First-principles data

r2SCAN+rVV10 run on LuBiCl6 (space group P21/m) finished: E_f = -1.91 eV atom⁻¹